First-principles data

## ZrRhAs (space group F-43m)
GGA-PBEsol results
incompressibility: 163 GPa